First-principles data

## Al₂Mg₂Se₅ [P3̄m1]
r2SCAN+rVV10 results
rms displacement at 298 K (Mg, c): 0.118 Å
rms displacement at 298 K (Mg, perpendicular to c): 0.111 Å
rms displacement at 298 K (Al, c): 0.101 Å
rms displacement at 298 K (Al, perpendicular to c): 0.098 Å
rms displacement at 298 K (Se, c): 0.099 Å
rms displacement at 298 K (Se, perpendicular to c): 0.098 Å

## Y6IrO12 [R-3]
r2SCAN meta-GGA results
rms displacement at 298 K (Y, c): 0.065 Å
rms displacement at 298 K (Y, perpendicular to c): 0.067 Å
rms displacement at 298 K (Ir, c): 0.052 Å
rms displacement at 298 K (Ir, perpendicular to c): 0.053 Å
rms displacement at 298 K (O, c): 0.076 Å
rms displacement at 298 K (O, perpendicular to c): 0.080 Å